DFT results

[r2SCAN-D4//ωB97X-D3(BJ)] initial complex formed between ScBr2Cl and HCl in the gas phase before protolytic cleavage to ScBrCl2 and HBr, singlet (remark: not checked against measurements): 298 K enthalpy referenced to the isolated reactants = -60.1 kJ/mol
[r2SCAN-D4//ωB97X-D3(BJ)] intermediate in the gas-phase formation of Rh(C2H5)F5 and Al(C2H5)2F from RhF6 and Al(C2H5)3 via ligand exchange, quartet, whose only reacting bonds are the old Rh-F and the new Al-F, off the path (remark: not checked against measurements): 298 K enthalpy referenced to the isolated reactants = -460.4 kJ/mol
[PBE0-D3(BJ)//ωB97X-D3(BJ)] pre-reaction complex of the gas-phase insertion WBr5 + SiCl2 → W(SiBrCl2)Br4, doublet (remark: not checked against measurements; strong spin-orbit coupling is left out): 298 K enthalpy referenced to the isolated reactants = -63.0 kJ/mol
[r2SCAN-D4//ωB97X-D3(BJ)] reactant complex of the gas-phase abstraction Cu(P(CH3)3)(acac) + CH3 → Cu(P(CH2)(CH3)2)(acac) + CH4, doublet; acac: acetylacetonate (remark: not checked against measurements): 298 K enthalpy referenced to the isolated reactants = -65.7 kJ/mol
[PW6B95-D3(BJ)//ωB97X-D3(BJ)] the product complex of the gas-phase ligand exchange MoI4 + Zn(C2H5)2 → Mo(C2H5)I3 + Zn(C2H5)I, triplet (remark: not checked against measurements): 298 K enthalpy referenced to the isolated reactants = -142.8 kJ/mol
[PW6B95-D3(BJ)//ωB97X-D3(BJ)] the reactant complex of the gas-phase protolysis SiCl(CH3)2(OH) + H2O → SiCl(CH3)(OH)2 + CH4, singlet (remark: not checked against measurements): 298 K enthalpy referenced to the isolated reactants = -25.3 kJ/mol
[r2SCAN-D4//ωB97X-D3(BJ)] intermediate of the gas-phase ligand exchange Ir(cod)Cp + AlCl3 → Ir(cod)Cl + AlCpCl2, singlet, with both the old and the new bonds; cod: 1,5-cyclooctadiene (remark: not checked against measurements): 298 K enthalpy referenced to the isolated reactants = -38.8 kJ/mol
[PBE0-D3(BJ)//ωB97X-D3(BJ)] product complex of the gas-phase ligand exchange Zr(N(CH3)2)4 + SiH2Cl2 → Zr(N(CH3)2)3Cl + SiH2ClN(CH3)2, singlet (remark: not checked against measurements): 298 K enthalpy referenced to the isolated reactants = -138.6 kJ/mol
[r2SCAN-D4//ωB97X-D3(BJ)] reactant complex of the gas-phase abstraction Al(CH3CH(CH3)O)(CH3)2 + NH2 → Al(CH3CH(CH2)O)(CH3)2 + NH3, doublet (remark: not checked against measurements): 298 K enthalpy referenced to the isolated reactants = -131.7 kJ/mol
[ωB97M-V//ωB97X-D3(BJ)] prereactive complex in the gas-phase abstraction reaction of H atoms with Ti(CH3)Cl3 forming Ti(CH2)Cl3 and H2, doublet (remark: not checked against measurements): 298 K enthalpy referenced to the isolated reactants = 1.1 kJ/mol
[r2SCAN-D4//ωB97X-D3(BJ)] initial complex formed between Nb(CH3O)F4 and CH3OH in the gas phase before protolytic cleavage to Nb(CH3O)2F3 and HF, singlet (remark: not checked against measurements): 298 K enthalpy referenced to the isolated reactants = -88.6 kJ/mol
[PBE0-D3(BJ)//ωB97X-D3(BJ)] the product complex of the gas-phase ligand exchange Mo(C2H5)Cl3 + Zn(C2H5)2 → Mo(C2H5)2Cl2 + Zn(C2H5)Cl, triplet (remark: not checked against measurements): 298 K enthalpy referenced to the isolated reactants = -118.8 kJ/mol
[PW6B95-D3(BJ)//ωB97X-D3(BJ)] the product complex of the gas-phase ligand exchange MoH2Cp2 + SiCl4 → MoHCp2Cl + SiHCl3, singlet (remark: not checked against measurements): 298 K enthalpy referenced to the isolated reactants = -4.0 kJ/mol
[PW6B95-D3(BJ)//ωB97X-D3(BJ)] entrance-channel complex of the gas-phase Zn(C2H5)2 + CH3 → Zn(C2H4)(C2H5) + CH4 abstraction, doublet (remark: not checked against measurements): 298 K enthalpy referenced to the isolated reactants = -14.7 kJ/mol
[PW6B95-D3(BJ)//ωB97X-D3(BJ)] intermediate in the gas-phase formation of VCl3I and AlClI2 from VCl4 and AlI3 via ligand exchange, doublet, with both the old and the new bonds, off the path (remark: not checked against measurements): 298 K enthalpy referenced to the isolated reactants = -51.2 kJ/mol
[r2SCAN-D4//ωB97X-D3(BJ)] product complex of the gas-phase ligand exchange Hf(N(CH3)2)4 + Si2H6 → HfH(N(CH3)2)3 + CH3N(CH3)SiH2SiH3, singlet (remark: not checked against measurements): 298 K enthalpy referenced to the isolated reactants = 3.4 kJ/mol
[r2SCAN-D4//ωB97X-D3(BJ)] intermediate of the gas-phase ligand swap ZrF4 + Al(N(CH3)2)3 → Zr(N(CH3)2)F3 + Al(N(CH3)2)2F, singlet, with both the old and the new bonds (remark: not checked against measurements): 298 K enthalpy referenced to the isolated reactants = -198.4 kJ/mol
[PW6B95-D3(BJ)//ωB97X-D3(BJ)] initial complex formed between RuF5 and HCl in the gas phase before protolytic cleavage to RuClF4 and HF, quartet (remark: not checked against measurements): 298 K enthalpy referenced to the isolated reactants = -69.8 kJ/mol
[r2SCAN-D4//ωB97X-D3(BJ)] product complex for the gas-phase protonolysis reaction Ni(CH2CHCH2)2 + HI → Ni(CH2CHCH2)I + CH3CHCH2, singlet (remark: not checked against measurements): 298 K enthalpy referenced to the isolated reactants = -134.2 kJ/mol
[ωB97M-V//ωB97X-D3(BJ)] the reactant complex of the gas-phase ligand exchange AlH(CH3CH(CH3)O)(CH3) + BH3 → AlH2(CH3CH(CH3)O) + BH2CH3, singlet (remark: not checked against measurements): 298 K enthalpy referenced to the isolated reactants = -161.6 kJ/mol
[PBE0-D3(BJ)//ωB97X-D3(BJ)] product adduct in the gas-phase ligand-exchange reaction of VCl4 with AlH(CH3)2 to give VHCl3 and Al(CH3)2Cl, doublet (remark: not checked against measurements): 298 K enthalpy referenced to the isolated reactants = -125.3 kJ/mol
[r2SCAN-D4//ωB97X-D3(BJ)] entrance-channel complex of the gas-phase HfH2(CH3O)2 + AlH3 → HfH3(CH3O) + AlH2(CH3O) exchange reaction, singlet (remark: not checked against measurements): 298 K enthalpy referenced to the isolated reactants = -160.8 kJ/mol
[ωB97M-V//ωB97X-D3(BJ)] reactant complex of the gas-phase abstraction Cu(Me-amd) + NH2 → Cu(CH3NC(CH2)NCH3) + NH3, doublet; Me-amd: N,N'-dimethylacetamidinate (remark: not checked against measurements): 298 K enthalpy referenced to the isolated reactants = -229.5 kJ/mol
[PW6B95-D3(BJ)//ωB97X-D3(BJ)] entrance-channel complex of the gas-phase RhF6 + BCl3 → RhClF5 + BCl2F exchange reaction, quartet (remark: not checked against measurements): 298 K enthalpy referenced to the isolated reactants = -112.0 kJ/mol